First-principles data

1. Ge(100)-(2×1), with one H on each dimer atom, ordered monolayer of the alkene C6H12 (Ge-H* + R-CH=CH2 → Ge-CH2CH2R*, R = butyl), 3.13 molecules per nm², 1 per cell: optB88-vdW on rev-vdW-DF2 geometries (remark: not checked against measurements) reaction energy per molecule (from the uncoated surface and the gas, negative if favourable) -1.77 eV
2. Al2O3(0001) (α phase, clean surface), ordered monolayer of the carboxylic acid C12H24O2 (R-COOH → RCOO* + H*, R = undecyl, H* on a surface anion), grafting density 2.56 molecules/nm², 1 per simulation cell: rev-vdW-DF2 (remark: not checked against measurements) reaction energy per molecule (from the uncoated surface and the gas, negative if favourable) -2.89 eV, reaction energy per area (from the uncoated surface and the gas, negative if favourable) -7.4 eV/nm²
3. adsorbate-free monoclinic WO3(001) surface, ordered monolayer of the thiol C6H6S (R-SH → RS* + H*, R = phenyl, H* on a surface anion), grafting density 3.69 molecules/nm², 2 per simulation cell: rev-vdW-DF2 (remark: not checked against measurements; protons moved, so the layer isn't quite the equation's product) reaction energy per molecule (from the uncoated surface and the gas, negative if favourable) -1.11 eV, reaction energy per area (from the uncoated surface and the gas, negative if favourable) -4.1 eV/nm²
4. adsorbate-free monoclinic HfO2(001) surface, ordered monolayer of the alcohol C18H38O (R-OH → RO* + H*, R = octadecyl, H* on a surface anion), grafting density 3.79 molecules/nm², 1 per simulation cell: r²SCAN+rVV10 on rev-vdW-DF2 geometries (remark: not checked against measurements) reaction energy per molecule (from the uncoated surface and the gas, negative if favourable) -3.84 eV
5. pristine (111) facet of Cu, ordered monolayer of the sulfonic acid C10H5F17O3S (R-SO3H → RSO3* + ½ H2, R = 1H,1H,2H,2H-perfluorodecyl), grafting density 2.6 molecules/nm², 1 per simulation cell: rev-vdW-DF2 (remark: not checked against measurements) reaction energy per molecule (from the uncoated surface and the gas, negative if favourable) -1.53 eV, reaction energy per area (from the uncoated surface and the gas, negative if favourable) -4.0 eV/nm², work function of the uncoated surface 5.08 eV
6. pristine (111) face of Cu2O, ordered monolayer of the carboxylic acid C19H38O2 (R-COOH → RCOO* + H*, R = octadecyl, H* on a surface anion), grafting density 3.23 molecules/nm², 1 per simulation cell: r²SCAN+rVV10 on rev-vdW-DF2 geometries (remark: not checked against measurements; a non-stoichiometric surface may be more stable; protons moved, so the layer isn't quite the equation's product; includes a rearrangement of the surface) reaction energy per molecule (from the uncoated surface and the gas, negative if favourable) -2.92 eV
7. pristine (0001) facet of Co, ordered monolayer of the carboxylic acid C13H26O2 (R-COOH → RCOO* + ½ H2, R = dodecyl), grafting density 4.76 molecules/nm², 1 per simulation cell: BEEF-vdW on rev-vdW-DF2 geometries (remark: not checked against measurements) reaction energy per molecule (from the uncoated surface and the gas, negative if favourable) -1.52 eV, work function of the uncoated surface 5.14 eV
8. pristine (111) facet of Au, ordered monolayer of the phosphonic acid C8H19O3P (R-PO(OH)2 → RPO3H* + ½ H2, R = octyl), grafting density 4.58 molecules/nm², 1 per simulation cell: BEEF-vdW on rev-vdW-DF2 geometries (remark: not checked against measurements; without the herringbone reconstruction) reaction energy per molecule (from the uncoated surface and the gas, negative if favourable) -0.44 eV, work function of the uncoated surface 5.34 eV
9. hydrogen-terminated silicon (111) surface with a single hydrogen atom on every outermost silicon atom, ordered monolayer of the alkene C4H8 (Si-H* + R-CH=CH2 → Si-CH2CH2R*, R = ethyl), grafting density 5.21 molecules/nm², 2 per simulation cell: r²SCAN+rVV10 on rev-vdW-DF2 geometries (remark: not checked against measurements) reaction energy per molecule (from the uncoated surface and the gas, negative if favourable) -1.39 eV
10. TiO2(101) (anatase, clean surface), ordered monolayer of the thiol C12H10S (R-SH → RS* + H*, R = biphenyl-4-yl, H* on a surface anion), grafting density 3.45 molecules/nm², 2 per simulation cell: r²SCAN+rVV10 on rev-vdW-DF2 geometries (remark: not checked against measurements; protons moved, so the layer isn't quite the equation's product) reaction energy per molecule (from the uncoated surface and the gas, negative if favourable) -1.42 eV
11. pristine (110) facet of W, ordered monolayer of the phosphonic acid C12H11O3P (R-PO(OH)2 → RPO3H* + ½ H2, R = biphenyl-4-yl), grafting density 4.04 molecules/nm², 2 per simulation cell: rev-vdW-DF2 (remark: not checked against measurements) reaction energy per molecule (from the uncoated surface and the gas, negative if favourable) -3.36 eV, reaction energy per area (from the uncoated surface and the gas, negative if favourable) -13.6 eV/nm², work function of the uncoated surface 5.07 eV
12. adsorbate-free monoclinic ZrO2(-111) surface, ordered monolayer of the thiol C11H24S (R-SH → RS* + H*, R = undecyl, H* on a surface anion), grafting density 2.25 molecules/nm², 1 per simulation cell: r²SCAN+rVV10 on rev-vdW-DF2 geometries (remark: not checked against measurements) reaction energy per molecule (from the uncoated surface and the gas, negative if favourable) -2.51 eV
13. bare TiN(100), ordered monolayer of the alkyne C6H10 (R-C≡CH → RCC* + ½ H2, R = butyl), 3.74 molecules per nm², 1 per cell: BEEF-vdW on rev-vdW-DF2 geometries (remark: not checked against measurements) reaction energy per molecule (from the uncoated surface and the gas, negative if favourable) -0.30 eV, work function of the uncoated surface 3.15 eV
14. pristine (110) facet of Mo, ordered monolayer of the thiol C10H5F17S (R-SH → RS* + ½ H2, R = 1H,1H,2H,2H-perfluorodecyl), grafting density 2.86 molecules/nm², 1 per simulation cell: rev-vdW-DF2 (remark: not checked against measurements) reaction energy per molecule (from the uncoated surface and the gas, negative if favourable) -3.17 eV, reaction energy per area (from the uncoated surface and the gas, negative if favourable) -9.1 eV/nm², work function of the uncoated surface 4.85 eV
15. pristine (0001) facet of Ru, ordered monolayer of the amine C4H11N (R-NH2 → RNH2*, R = butyl), grafting density 4.54 molecules/nm², 2 per simulation cell: BEEF-vdW on rev-vdW-DF2 geometries (remark: not checked against measurements) reaction energy per molecule (from the uncoated surface and the gas, negative if favourable) -0.89 eV, work function of the uncoated surface 5.23 eV